First-principles data

AlFeRuTa [F-43m, no. 216], neutral Al on the Fe site, 32-atom cell
functional: PBEsol
computed energy of the lowest unoccupied state relative to the highest occupied state: 0.000 eV

scandium oxide bromide, neutral vacancy on the O sublattice in a sheet, 24-atom cell
functional: HSE12
computed energy of the lowest unoccupied state relative to the highest occupied state: 2.488 eV

W9Tl2Si16 [P1], close pair
functional: r2SCAN
computed energy of the lowest unoccupied state relative to the highest occupied state: 0.000 eV

Ti$_{2}$FeLiO$_{6}$ [R3, no. 146], neutral Li on the Ti site (6-fold site), 40-atom cell
functional: HSE06
remark: not the ground state
computed energy of the lowest unoccupied state relative to the highest occupied state: 0.000 eV
M$_{tot}$ per cell: 17 μB
largest single-site spin moment (m$_{max}$): 4.069 μB

Hg5ZnSeTe5 [P1], neutral Zn-on-Hg antisite (site 3 of 5), 36-atom cell
functional: r2SCAN
computed energy of the lowest unoccupied state relative to the highest occupied state: 0.000 eV

Al$_{4}$Ga$_{4}$NP$_{7}$ [P1, no. 1], Ga-site Zn (site 1 of 4), 1 in 8
functional: PBEsol
remark: doubtful: it relaxed to a cell whose proportions differ from the given one's by over 8%
computed energy of the lowest unoccupied state relative to the highest occupied state: 0.000 eV

ScIn2N3 [P-3m1], Ti substituting for Sc, 1 in 4
functional: HSE06
computed energy of the lowest unoccupied state relative to the highest occupied state: 1.040 eV
M$_{tot}$ per cell: 1 μB
largest single-site spin moment (m$_{max}$): 0.775 μB

GaIn$_{7}$As$_{5}$Sb$_{3}$ [Pm, no. 6]
functional: B1WC
computed energy of the lowest unoccupied state relative to the highest occupied state: 0.000 eV

MgZn3S4 [I-42m], Sb substituting for S, 1 in 16
functional: HSE06
computed energy of the lowest unoccupied state relative to the highest occupied state: 0.000 eV

Ba3Y4O9 [R3], Au substituting for Y (site 4 of 4), 25% Au
functional: HSE06
computed energy of the lowest unoccupied state relative to the highest occupied state: 2.204 eV
M$_{tot}$ per cell: 2 μB
largest single-site spin moment (m$_{max}$): 0.923 μB

Al$_{5}$PSb$_{4}$ [I-4, no. 82], neutral vacancy on the Sb sublattice, 40-atom cell
functional: HSE06
remark: doubtful: a missing or small moment may come from starting with too little spin, or none
computed energy of the lowest unoccupied state relative to the highest occupied state: 0.000 eV

glaserite-type Ru$_{2}$NaRb$_{3}$O$_{8}$, O-site N (2-fold site), 1 in 24
functional: HSE06
computed energy of the lowest unoccupied state relative to the highest occupied state: 1.626 eV
M$_{tot}$ per cell: 11 μB
largest single-site spin moment (m$_{max}$): 1.135 μB

AgPbAsS3 [P21/c], I substituting for S (3-fold site), 1 in 12
functional: SG4
computed energy of the lowest unoccupied state relative to the highest occupied state: 0.000 eV

In$_{2}$NP [P3m1, no. 156], N-site S (site 1 of 3), 1 in 9
functional: HSE06
computed energy of the lowest unoccupied state relative to the highest occupied state: 0.000 eV

AsP$_{3}$ [Cm, no. 8], As-site Sb, 1 in 12
functional: optB88-vdW
computed energy of the lowest unoccupied state relative to the highest occupied state: 0.000 eV

Ta$_{2}$ScYO$_{8}$ [C2, no. 5], O-site P (site 4 of 4), 1 in 16
functional: DD-r2SCANH
computed energy of the lowest unoccupied state relative to the highest occupied state: 2.236 eV
M$_{tot}$ per cell: 1 μB
largest single-site spin moment (m$_{max}$): 0.354 μB

AlGaScN$_{3}$ [P6$_{3}$mc, no. 186], N-site C (next to 3 Al and 1 Sc), 1 in 18
functional: CAM-B3LYP
computed energy of the lowest unoccupied state relative to the highest occupied state: 5.200 eV
M$_{tot}$ per cell: 1 μB
largest single-site spin moment (m$_{max}$): 0.543 μB

rock salt scandium(III) nitride [Fm-3m, no. 225]
functional: LDA
computed energy of the lowest unoccupied state relative to the highest occupied state: 0.164 eV

Pt$_{5}$S$_{4}$Se$_{6}$ [P-3m1, no. 164], neutral vacancy on the Se sublattice (site 3 of 3), 60-atom cell
functional: HISS
computed energy of the lowest unoccupied state relative to the highest occupied state: 0.139 eV

V2IrCoSi2 [Pm], neutral V vacancy (site 1 of 8), 48-atom cell
functional: N12
computed energy of the lowest unoccupied state relative to the highest occupied state: 0.000 eV

Al$_{5}$In$_{2}$As$_{5}$Sb$_{2}$ [Cm, no. 8], In-site Pb (site 2 of 2), 1 in 6
functional: rev-vdW-DF2
computed energy of the lowest unoccupied state relative to the highest occupied state: 0.000 eV

Föppl-structure dilithium peroxide, Li-site Cr (site 1 of 2), 1 in 36
functional: r2SCAN
computed energy of the lowest unoccupied state relative to the highest occupied state: 0.000 eV

wolframite-type nickel(II) molybdate [P2/c, no. 13], Ni-site Se, 1 in 4
functional: HSE06
remark: not the ground state
computed energy of the lowest unoccupied state relative to the highest occupied state: 1.419 eV
M$_{tot}$ per cell: 4 μB
largest single-site spin moment (m$_{max}$): 1.746 μB

SnAg$_{2}$MgSe$_{4}$ [I-42m, no. 121]
functional: MN15-L
computed energy of the lowest unoccupied state relative to the highest occupied state: 0.722 eV

PdSe2O5 [C2/c], Sb substituting for Se, 1 in 8
functional: DD-r2SCANH
computed energy of the lowest unoccupied state relative to the highest occupied state: 1.692 eV
M$_{tot}$ per cell: 1 μB
largest single-site spin moment (m$_{max}$): 0.412 μB

Ga3Al2BAs6 [P3m1]
functional: PBEsol
computed energy of the lowest unoccupied state relative to the highest occupied state: 0.041 eV

WSSe [Pnnm, no. 58], neutral vacancy on the W sublattice, 24-atom cell
functional: LDA
computed energy of the lowest unoccupied state relative to the highest occupied state: 0.059 eV

MoWS$_{4}$, neutral S on the W site in a sheet, 24-atom cell
functional: GFN1-xTB (tight binding)
computed energy of the lowest unoccupied state relative to the highest occupied state: 0.594 eV

HgCu$_{2}$SiSe$_{2}$Te$_{2}$ [C2, no. 5], Se-site As, 1 in 8
functional: PBEsol
computed energy of the lowest unoccupied state relative to the highest occupied state: 0.000 eV

Hg$_{2}$Cd$_{2}$SSe$_{3}$ [R3m, no. 160], neutral Se on the S site, 32-atom cell
functional: LDA
computed energy of the lowest unoccupied state relative to the highest occupied state: 0.000 eV

Zn$_{5}$Zr$_{4}$Hf [P4/mmm, no. 123], Hf-site Mo, 1 in 4
functional: r2SCAN+D3(BJ)
computed energy of the lowest unoccupied state relative to the highest occupied state: 0.000 eV

PtNiSr$_{3}$O$_{6}$ [R-3c, no. 167], neutral vacancy on the Sr sublattice, 44-atom cell
functional: HSE06
remark: doubtful: the k-mesh, or the interpolation on it, may be too coarse
computed energy of the lowest unoccupied state relative to the highest occupied state: 0.136 eV